Computed values

| Crystal | Symmetry | Theory | Remark | Bulk modulus [GPa] |
|---|---|---|---|---|
| monoclinic InGa₂ScO₆ | C2/c, No. 15 | MACE-MPA-0 (machine-learned potential) | - | 137 |
| trigonal Sn₃Si₁₁C₂ | P3m1, No. 156 | PET-MAD-S 1.6 (machine-learned potential) | - | 87 |
| tetragonal AgLi₂AsSe₄ | I4̄2m, No. 121 | r2SCAN | - | 34 |
| TiTaNbMo6 | Fmm2 | PBEsol | - | 239 |
| monoclinic NiZr₃Si₃ | C2/m, No. 12 | MACE-MPA-0 (machine-learned potential) | - | 149 |
| monoclinic Ni₂YLaO₅ | Pm, No. 6 | PBEsol | - | 153 |
| trigonal Bi₂Ti₆N | P3̄m1, No. 164 | PBEsol | - | 123 |
| tetragonal InZrSc | I4mm, No. 107 | MACE-MPA-0 (machine-learned potential) | doubtful: it relaxed to a cell whose proportions differ from the given one's by over 8% | 78 |